Task: estimate the MS2 result for cubic Cl6 Cs1 K1 Sn1 (F-43m) (ε_[001] = -2.4%, uniaxial).
Answer: energy difference ΔE with respect to the unstrained lattice 0.786 meV/atom and uniaxial normal stress (compression negative) -0.309 GPa

Task: estimate the SevenNet-l3i5 (machine-learned potential) result for monoclinic C2 Ge3 Si4 Sn1 (Cm) (ε_[001] = -2%, uniaxial).
Answer: energy difference ΔE with respect to the unstrained lattice 2.731 meV/atom and uniaxial normal stress (compression negative) -2.445 GPa